| Crystal | Space group | Functional | Saturation magnetic polarisation Js [T] |
|---|---|---|---|
| ScCrF5 | P21/c | r²SCAN+U | 0.45 |